Computed values

Crystal  Symmetry  Functional  Result
KBr2F11  I4/mcm  DFT-r2SCAN  average QTAIM atomic volume of K 19.5 Å3; average QTAIM atomic volume of Br 9.3 Å3; average QTAIM atomic volume of F 16.0 Å3
HfTaN3  Pnma  DFT-r2SCAN  r2SCAN band gap without spin-orbit coupling 0.20 eV
Ba₂AgZn₆Ga  C2/m  DFT-r2SCAN  Ga 4s orbital occupancy per atom 1.7; normalized first moment of the occupied Ga 4s projected density of states about E_F -6.02 eV; Ga 4p orbital occupancy per atom 3.4; normalized first moment of the occupied Ga 4p projected density of states about E_F -2.26 eV
ordered PtSb₀.₅As₀.₅  P3m1  DFT-r2SCAN  worst-axis ρ_0λ 19.1 ×10⁻¹⁶ Ω m²